crystal  space group  case  method  remark  ΔE_sub [eV]
AlInP₂  Pm  carbon on the phosphorus site (CP) (site 1 of 6), 1/12 substitution  DFT-HSE06  doubtful: it includes the strain energy of another functional's geometry  3.7
K₂H₆PbO₆  R3̄  selenium on the oxygen site (SeO), 1/24 substitution  MACE-MPA-0+D3(BJ) (machine-learned potential)  -  2.9
L12-ordered PtFe₃  -  vanadium on the platinum site, 1/8 substitution  SevenNet-0 (machine-learned potential)  -  -0.5
La2Ir3PdAl4  P-4m2  Au substituting for Pd, 1 in 4  SevenNet-l3i5 (machine-learned potential)  doubtful: it relaxed to a cell whose proportions differ from the given one's by over 8%  0.6
AuKRbP  Ama2  arsenic on the phosphorus site (AsP), 1/8 substitution  DFT-r2SCAN  -  -0.1
Ni₂DyP₂  I4/mmm  yttrium on the dysprosium site (YDy), 1/5 substitution  DFT-PBEsol  -  -0.3
NiRuY₂  P4/mmm  calcium on the yttrium site (CaY), 1/16 substitution  MACE-MPA-0 (machine-learned potential)  -  1.1
TaNb4VC3  P3m1  O substituting for C (next to 3 Nb and 3 V), 1 in 12  DFT (LDA)  doubtful: it includes the strain energy of another functional's geometry  -3.2
RhIr₄Y₂B₄  Fmmm  nickel on the iridium site (NiIr) (site 1 of 2), 1/12 substitution  DFT-r2SCAN  -  1.0
Mg2C3  C2/m  Sn substituting for Mg, 1 in 24  WC  doubtful: it includes the strain energy of another functional's geometry  3.0
In₂Cs₂As₂O  C2/m  sulfur on the arsenic site (SAs), 1/8 substitution  DFT-HSE06  doubtful: it includes the strain energy of another functional's geometry  -0.1
ZnS  P3m1  Se substituting for Zn (site 1 of 8), 1 in 24  r²SCAN+rVV10  doubtful: it includes the strain energy of another functional's geometry  4.0